- reaction MoCp2* + H* → Mo(Cp)* + CpH* on Mo(111): rev-vdW-DF2 (remark: the saddle is only one stage's, and another may be higher; DFT didn't follow the whole path) Mo–C distance in the transition state, breaking bond 3.23 Å, transition-state C–H distance for the bond being formed 1.21 Å, imaginary frequency of the transition state (magnitude, rigid slab) 265 cm^-1, net Bader charge of the adsorbate at the transition state -1.26 e, ZPE(TS) − ZPE(reactant state) 0.00 eV
- platinum (Fm3̄m), unsupported Ø 1.25 nm nanowire with [111] axial orientation, made, periodic cell containing 55 atoms: DFT-PBEsol density of states at the Fermi level 2.03 states/(eV atom)
- removal of one fluorine atom from an isolated WSF molecule to leave WS: B2GP-PLYP-D3(BJ)//ωB97X-D3(BJ) (remark: not checked against measurements; a ground state's spin is unsure; spin-contaminated) 0 K bond dissociation energy 5.95 eV
- gas-phase reaction PH2(OMe) → PH + MeOH: r2SCAN-D4//PBE0-D3(BJ) (remark: not checked against measurements; the products need a change of spin) enthalpy of activation at 298 K (one step) 254.7 kJ mol⁻¹